Relaxed structures from a DFT study of interstitial O near the interface of SiO2 on the polar faces of 4H-SiC (model 3)

They can include metastable forms and reference structures, such as a clean host or a free molecule. Learned potentials proposed many of the starting structures, and made any amorphous part.

A periodic cell (C182H16O125Si238, charge -1, net moment 1 μB), relaxed in HSE06:
561
Lattice="10.6704 11.089 0 -11.524 11.089 0 -0.2774 0.1456 26.3739" pbc="T T T"
C 4.117 4.499 0.607
C 3.269 7.491 0.593
C 3.683 15.581 0.62
C 2.845 18.568 0.592
C -0.972 3.016 0.737
C -5.592 9.641 0.689
C 5.503 9.654 0.687
C -3.496 11.876 0.685
C 7.603 11.882 0.674
C -6.499 12.615 0.706
C 4.596 12.617 0.715
C -1.399 14.102 0.743
C -4.391 14.856 0.681
C 6.697 14.854 0.691
C 0.033 0.055 0.751
C 1.952 2.184 0.751
C 1.15 5.223 0.752
C -1.806 5.97 0.797
C -4.791 6.707 0.775
C 6.308 6.714 0.766
C 0.33 8.174 0.802
C -2.588 8.98 0.821
C 8.508 8.979 0.822
C -8.69 10.412 0.833
C 2.405 10.415 0.842
C -0.394 11.144 0.76
C 1.525 13.273 0.763
C 0.721 16.309 0.758
C -2.232 17.058 0.802
C -0.097 19.261 0.799
Si -7.814 13.843 1.24
Si 0.723 3.5 1.344
Si -2.256 4.244 1.328
Si 2.862 5.745 1.269
Si -6.092 7.937 1.312
Si 5.007 7.947 1.304
Si -6.915 10.884 1.285
Si 4.181 10.888 1.294
Si -1.757 12.354 1.288
Si 9.341 12.356 1.281
Si -4.791 13.118 1.316
Si 6.305 13.116 1.319
Si 3.281 13.84 1.254
Si -2.68 15.333 1.331
Si -5.68 16.074 1.306
Si 5.411 16.069 1.316
Si 2.432 16.828 1.277
Si -0.11 6.457 1.375
Si -3.074 7.204 1.355
Si 2.025 8.662 1.382
Si -0.872 9.447 1.417
Si -3.925 10.181 1.376
Si 7.173 10.187 1.369
Si 0.295 14.587 1.352
Si -0.537 17.546 1.378
Si -3.499 18.295 1.357
Si 1.6 19.747 1.375
Si -1.299 20.536 1.413
Si -9.903 11.634 1.623
Si 1.193 11.635 1.633
C 0.744 3.5 3.233
C -2.247 4.238 3.219
C 2.882 5.733 3.179
C -3.085 7.216 3.237
C -6.093 7.94 3.205
C 5.006 7.944 3.2
C -3.934 10.161 3.245
C 7.164 10.164 3.241
C -6.932 10.887 3.199
C 4.164 10.888 3.206
C -1.798 12.365 3.208
C 9.3 12.366 3.202
C -4.8 13.112 3.203
C 6.297 13.11 3.206
C 3.291 13.849 3.176
C -7.805 13.852 3.165
C 0.316 14.588 3.241
C -2.673 15.326 3.222
C -5.668 16.071 3.195
C 5.426 16.068 3.203
C 2.454 16.819 3.186
C -3.511 18.306 3.238
C -0.101 6.46 3.256
C 2.037 8.667 3.267
C -0.923 9.426 3.291
C -0.528 17.549 3.258
C 1.611 19.755 3.261
C -1.349 20.516 3.288
C -9.912 11.633 3.412
C 1.184 11.632 3.421
Si 2.456 4.003 3.829
Si -3.526 5.475 3.842
Si 4.581 6.218 3.832
Si -5.227 11.387 3.849
Si -3.088 13.599 3.842
Si 8.009 13.598 3.84
Si -6.091 14.346 3.82
Si 5.006 14.344 3.827
Si 2.028 15.09 3.837
Si -3.952 16.565 3.841
Si 4.152 17.304 3.839
Si 0.308 1.794 3.907
Si -0.536 4.736 3.863
Si 1.607 6.945 3.874
Si -1.375 7.696 3.884
Si -4.378 8.431 3.853
Si 6.72 8.434 3.851
Si -7.358 9.169 3.864
Si 3.74 9.169 3.866
Si -2.221 10.652 3.878
Si 8.877 10.653 3.875
Si 5.871 11.386 3.852
Si -8.182 12.138 3.885
Si 2.914 12.137 3.895
Si -0.12 12.882 3.915
Si -0.963 15.826 3.867
Si 1.18 18.034 3.876
Si -1.801 18.786 3.884
Si 0.339 20.975 3.946
Si 0.765 9.886 3.952
C 2.462 4.002 5.729
C -3.523 5.475 5.734
C 4.586 6.218 5.727
C -4.378 8.427 5.743
C 6.72 8.428 5.742
C -5.225 11.383 5.739
C 5.873 11.382 5.742
C -3.089 13.602 5.737
C 8.008 13.6 5.735
C -6.083 14.346 5.718
C 5.013 14.344 5.723
C 2.034 15.089 5.737
C -3.948 16.564 5.734
C 4.158 17.305 5.733
C 0.319 1.788 5.784
C -0.528 4.739 5.753
C 1.61 6.951 5.763
C -1.38 7.695 5.771
C -7.359 9.173 5.756
C 3.738 9.173 5.758
C 0.759 9.901 5.822
C -2.23 10.648 5.766
C 8.868 10.647 5.763
C -8.195 12.135 5.769
C 2.901 12.134 5.777
C -0.108 12.877 5.791
C -0.953 15.829 5.757
C 1.183 18.04 5.765
C -1.806 18.784 5.77
C 0.334 20.99 5.816
Si -4.802 13.111 6.349
Si -5.659 16.074 6.349
Si 0.758 3.514 6.382
Si -2.236 4.242 6.357
Si 2.887 5.721 6.374
Si -0.097 6.464 6.388
Si -3.091 7.199 6.369
Si -6.085 7.935 6.373
Si 5.014 7.936 6.373
Si 2.041 8.669 6.413
Si -0.956 9.415 6.414
Si -3.943 10.148 6.371
Si 7.156 10.148 6.372
Si -6.926 10.894 6.382
Si 4.172 10.893 6.388
Si -9.913 11.642 6.402
Si 1.184 11.641 6.41
Si -1.812 12.373 6.386
Si 9.285 12.373 6.383
Si 6.296 13.11 6.352
Si -7.783 13.864 6.367
Si 3.314 13.862 6.375
Si 0.33 14.603 6.39
Si -2.662 15.333 6.36
Si 5.438 16.071 6.353
Si 2.459 16.809 6.379
Si -0.524 17.554 6.392
Si -3.517 18.289 6.368
Si 1.614 19.758 6.411
Si -1.381 20.504 6.412
C -2.228 4.247 8.234
C -3.084 7.202 8.248
C -4.803 13.107 8.228
C 6.294 13.105 8.23
C -7.789 13.862 8.245
C -2.651 15.338 8.238
C -5.661 16.075 8.233
C 5.436 16.071 8.236
C -3.51 18.291 8.247
C 0.764 3.514 8.266
C 2.884 5.725 8.261
C -0.091 6.474 8.273
C -6.087 7.932 8.258
C 5.011 7.933 8.257
C 2.036 8.675 8.298
C -0.953 9.42 8.3
C -3.941 10.139 8.255
C 7.159 10.138 8.255
C -6.933 10.891 8.261
C 4.164 10.891 8.264
C -9.916 11.643 8.291
C 1.18 11.642 8.3
C -1.807 12.369 8.258
C 9.291 12.369 8.253
C 3.308 13.859 8.253
C 0.336 14.602 8.275
C 2.456 16.812 8.266
C -0.517 17.563 8.279
C 1.611 19.763 8.295
C -1.377 20.508 8.297
Si -4.367 14.842 8.832
Si 6.729 14.836 8.839
Si 2.042 2.283 8.914
Si -0.949 3.004 8.867
Si 4.153 4.489 8.884
Si 1.182 5.239 8.908
Si -1.798 5.977 8.877
Si -4.789 6.709 8.867
Si 6.311 6.714 8.868
Si 3.309 7.438 8.922
Si 0.329 8.195 8.942
Si -2.654 8.914 8.919
Si -5.652 9.655 8.883
Si 5.447 9.657 8.887
Si -8.638 10.401 8.914
Si 2.462 10.402 8.922
Si -0.533 11.146 8.931
Si 10.564 11.146 8.926
Si -3.515 11.87 8.86
Si 7.582 11.87 8.861
Si -6.52 12.625 8.868
Si 4.58 12.622 8.878
Si 1.616 13.371 8.922
Si -1.377 14.092 8.875
Si 3.726 15.576 8.891
Si 0.754 16.328 8.915
Si -2.226 17.071 8.885
Si 2.881 18.526 8.922
Si -0.095 19.284 8.944
Si -3.077 20.001 8.919
C -0.945 2.997 10.736
C -3.937 3.744 10.7
C -4.779 6.711 10.74
C -3.521 11.857 10.728
C 7.579 11.857 10.725
C -6.53 12.623 10.748
C -4.361 14.843 10.691
C -5.204 17.806 10.742
C -0.11 0.066 10.827
C 4.145 4.49 10.773
C 1.178 5.245 10.801
C -1.781 5.981 10.757
C 3.3 7.434 10.826
C -2.643 8.903 10.827
C -5.654 9.647 10.764
C 5.447 9.649 10.764
C -8.64 10.406 10.804
C 2.461 10.407 10.812
C -0.54 11.155 10.837
C 4.569 12.621 10.759
C -9.477 13.38 10.817
C 1.62 13.379 10.825
C -1.376 14.082 10.75
C 3.718 15.576 10.779
C 0.749 16.332 10.81
C -2.209 17.077 10.77
C 2.873 18.52 10.827
C -3.061 19.989 10.822
C 0.332 8.209 10.854
C -0.085 19.299 10.856
Si -2.217 4.242 11.304
Si -5.222 4.979 11.303
Si -4.802 13.111 11.273
Si 6.297 13.096 11.301
Si -2.644 15.339 11.306
Si -5.649 16.077 11.296
Si 0.739 3.52 11.4
Si -3.074 7.155 11.43
Si -6.073 7.915 11.385
Si 5.027 7.923 11.392
Si -3.943 10.137 11.38
Si 7.163 10.135 11.382
Si -6.925 10.891 11.386
Si 4.183 10.89 11.408
Si 1.183 11.649 11.437
Si -9.917 11.651 11.429
Si -1.857 12.383 11.423
Si 9.244 12.388 11.412
Si 0.313 14.606 11.408
Si 2.872 5.706 11.469
Si -0.089 6.478 11.453
Si -9.046 8.697 11.488
Si 2.045 8.697 11.482
Si -0.949 9.438 11.509
Si -7.763 13.87 11.462
Si 3.338 13.866 11.473
Si 2.445 16.791 11.474
Si -0.513 17.572 11.463
Si -3.506 18.256 11.452
Si -1.37 20.528 11.508
C -2.19 4.253 13.122
C -5.24 4.983 13.114
C -4.808 13.09 13.08
C 6.289 13.063 13.111
C -2.617 15.352 13.124
C -5.666 16.082 13.105
C 7.167 10.102 13.226
C 0.713 3.53 13.275
C -3.07 7.107 13.35
C -6.067 7.88 13.256
C 5.027 7.889 13.259
C -3.957 10.112 13.252
C -6.903 10.887 13.267
C 4.207 10.88 13.288
C -9.913 11.687 13.307
C 1.184 11.685 13.315
C -1.914 12.396 13.345
C 9.196 12.409 13.31
C 0.282 14.615 13.284
C 2.864 5.685 13.422
C -0.067 6.49 13.366
C -9.01 8.728 13.419
C 2.063 8.723 13.402
C -7.726 13.877 13.437
C 3.372 13.873 13.445
C 2.438 16.769 13.43
C -0.49 17.587 13.378
C -3.51 18.211 13.393
C -1.357 20.558 13.447
C -0.945 9.466 13.465
Si 0.238 1.806 13.819
Si 4.634 6.148 13.849
Si -4.354 8.351 13.829
Si -5.197 11.427 13.762
Si 5.944 11.383 13.843
Si -0.186 12.891 13.831
Si -3.243 13.753 13.845
Si -2.812 2.644 13.855
Si -0.588 4.764 13.876
Si -3.559 5.26 13.871
Si 6.729 8.391 13.872
Si 3.829 9.156 13.946
Si -8.163 12.119 13.907
Si 2.949 12.111 13.916
Si -5.874 14.399 13.871
Si 5.233 14.381 13.886
Si -1.011 15.861 13.88
Si -3.99 16.363 13.872
Si 4.209 17.224 13.857
Si 2.389 3.924 14.024
Si 1.64 7.002 14.02
Si -1.384 7.687 13.998
Si -7.237 9.163 13.953
Si -2.32 10.666 13.985
Si 8.791 10.687 13.98
Si 1.964 15.004 14.032
Si 1.224 18.094 14.029
Si -1.808 18.796 14.014
Si -10.292 10.002 14.051
Si 0.806 10 14.054
C -3.925 3.736 15.092
C -4.364 14.824 15.086
O 0.095 1.889 15.427
O 6.169 11.462 15.417
O -5.065 11.651 15.377
O -0.344 12.971 15.44
O -0.891 4.844 15.507
O 4.86 5.91 15.451
H -1.402 7.658 15.48
O -4.382 8.249 15.452
O 6.622 8.395 15.495
O -8.099 11.937 15.529
O 2.989 11.947 15.538
O -1.318 15.932 15.51
O 4.427 17.023 15.467
H -1.805 18.776 15.495
O -6.858 9.141 15.582
O 4.077 9.075 15.575
O -2.637 10.679 15.62
O 8.561 10.778 15.568
O 2.052 3.646 15.652
O 1.728 7.197 15.655
O -10.074 10.253 15.693
O 1.007 10.257 15.696
O 1.619 14.731 15.661
O 1.347 18.298 15.665
H -3.915 3.701 16.175
H -4.365 14.819 16.17
Si -3.983 11.098 16.44
Si 1.012 2.662 16.495
Si -5.538 8.735 16.475
Si 5.411 8.813 16.513
Si 0.582 13.746 16.506
Si -9.133 11.269 16.578
Si 1.967 11.263 16.583
Si 7.26 10.911 16.664
Si 4.682 6.043 17.042
Si -0.593 4.89 17.094
Si -1.01 15.986 17.094
Si 4.287 17.127 17.064
Si 1.846 6.759 17.209
Si 1.436 17.861 17.221
O -4.792 9.943 17.258
O 5.915 10.06 17.346
O 1.265 12.543 17.32
O -9.819 12.553 17.312
O 3.142 5.845 17.435
O 7.327 12.415 17.379
O 0.014 3.446 17.494
O 0.56 5.898 17.499
O -5.871 7.524 17.488
O 5.138 7.526 17.472
O -3.608 12.272 17.465
O -0.424 14.531 17.497
O 0.166 16.971 17.488
O 2.75 16.981 17.48
O 8.165 9.969 17.754
O -8.391 10.55 17.808
O 2.691 10.536 17.811
O -6.043 15.949 17.781
O 5.071 15.939 17.799
O -1.777 5.484 18.034
O -2.195 16.589 18.021
O 1.832 7.843 18.411
O 1.397 18.95 18.415
Si 7.151 12.765 18.905
Si -3.925 12.755 18.95
O -4.507 14.258 18.974
O 6.624 14.299 19.083
Si -5.811 15.192 19.18
Si 5.302 15.199 19.218
Si -1.474 6.276 19.443
O -0.58 7.647 19.429
Si -8.526 10.546 19.42
Si 2.581 10.537 19.421
Si -1.901 17.37 19.439
O -1.004 18.731 19.44
O -7.067 14.267 19.617
Si 0.921 8.218 19.71
O -4.99 11.771 19.686
O 6.071 11.811 19.675
O 8.553 12.661 19.732
O 4.038 14.283 19.652
Si 0.485 19.314 19.717
O -9.937 9.833 19.842
O 1.158 9.828 19.833
O -2.537 12.711 19.784
O -7.268 9.642 19.918
O 3.818 9.61 19.92
O -2.925 6.709 19.985
O -3.346 17.762 20.017
O -8.471 12.04 20.061
O 2.643 12.03 20.065
O -5.138 5.265 20.328
O -5.537 16.298 20.32
O -0.705 5.198 20.39
O -1.114 16.265 20.351
O -5.208 7.911 20.496
O 5.87 7.856 20.522
Si -4.326 6.585 20.764
Si -7.687 13.282 20.751
Si 3.427 13.269 20.768
Si -4.754 17.634 20.778
Si 4.782 8.943 21.027
Si -6.321 8.955 21.031
O 1.374 7.628 21.164
O 0.95 18.719 21.166
Si -5.251 11.705 21.294
Si 5.855 11.702 21.273
Si 8.633 12.724 21.329
Si -2.481 12.796 21.389
O 5.588 10.169 21.727
O -6.504 12.647 21.659
O 4.6 12.633 21.686
O -8.602 14.157 21.748
O -1.611 3.112 21.779
Si -0.747 4.458 21.822
O -5.525 10.18 21.754
O 2.492 14.132 21.765
O -2.111 14.289 21.829
Si -1.169 15.595 21.813
O -7.271 8.13 22.035
O 9.684 11.681 21.976
O -1.413 11.767 22.018
O -3.93 12.344 21.979
O 7.187 12.315 21.962
O 2.808 5.716 22.102
O 3.821 8.151 22.053
O 2.372 16.785 22.095
O -3.98 6.42 22.342
Si 2.481 7.294 22.295
Si 2.057 18.364 22.29
O 0.703 4.171 22.446
O 0.267 15.238 22.432
O -4.424 17.436 22.359
Si 2.302 4.272 22.621
Si 1.867 15.341 22.621
O -1.512 5.44 22.83
O -1.875 16.663 22.779
O 8.795 9.582 23.279
O -2.354 9.664 23.282
Si -2.872 6.004 23.427
Si 9.504 11.032 23.431
Si -3.279 17.058 23.421
Si -1.603 11.087 23.461
O 2.026 7.613 23.859
O 1.618 18.675 23.858
O -11.224 11.053 24.115
O -0.134 11.056 24.13
O 2.718 4.197 24.203
O 2.258 15.281 24.21
O -2.384 7.291 24.258
O -2.922 18.328 24.333
Si -3.013 8.739 24.431
Si -3.459 19.817 24.438
O -3.459 5.015 24.533
O 6.457 8.679 24.53
O -2.504 11.944 24.484
O 8.581 11.862 24.456
O -3.729 15.939 24.471
O -4.615 8.598 24.557
O 4.808 15.126 24.647
O -6.238 15.254 24.617
O -7.109 9.079 24.697
O 3.961 9.127 24.703
O -5.121 11.073 24.683
O 5.919 11.158 24.697
O -4.446 13.491 24.689
O 6.807 13.564 24.672
O 4.074 6.418 24.773
O 3.664 17.462 24.776
Si 3.916 4.836 25.112
Si -7.91 7.706 25.055
Si 3.169 7.746 25.054
Si 3.472 15.882 25.122
Si -5.693 9.649 25.212
Si 5.377 9.709 25.204
Si -3.942 12.073 25.209
Si 7.167 12.097 25.191
Si -4.768 14.959 25.201
Si 6.308 14.972 25.215
Si -10.707 11.489 25.569
Si 0.391 11.492 25.582
O 1.361 1.97 25.727
O 0.935 13.06 25.737
O -2.534 9.411 25.813
O 8.565 9.394 25.814
O -9.358 10.558 25.8
O 1.736 10.558 25.809
H -1.216 3.185 26.014
H 0.818 5.361 26.028
H 6.052 6.865 26.046
H -6.766 12.744 25.983
H 4.322 12.746 25.991
H -1.64 14.27 26.02
H 0.391 16.446 26.034
H -2.053 6.135 26.081
H -5.049 6.849 26.055
H 0.052 8.333 26.079
H -2.481 17.223 26.087
H -0.378 19.416 26.076
